formula  system  theory  remark  result
amorphous ternary oxide containing indium and zinc in a mole ratio of 5 to 1  In atom (bonded to 5 O; 3.99 Å from the defect) at interstitial H (charge -1; as H on metal; nearest metals In at 1.9 Å, In at 2.0 Å, In at 2.9 Å, Zn at 3.1 Å and Zn at 3.4 Å)  DFT (r2SCAN)  such values missed their lab check, which had only other elements; a learned potential made the glass; usually not the lowest form at this charge; the sign means little, as η is near 1  quadrupole coupling C_Q of ¹¹⁵In 144 MHz; field-gradient asymmetry η 0.92
amorphous ternary oxide containing indium and gallium in a mole ratio of 2 to 1  In atom (bonded to 6 O; 3.40 Å from the defect) at interstitial H (charge -1; as H on metal; nearest metals Ga at 1.5 Å, In at 2.5 Å, Ga at 2.6 Å, Ga at 3.1 Å and In at 3.4 Å)  HSE06 on r2SCAN geometries  such values missed their lab check, which had only other elements; a learned potential made the glass; usually not the lowest form at this charge; includes a lasting rearrangement of the glass; the sign means little, as η is near 1  quadrupole coupling C_Q of ¹¹⁵In 245 MHz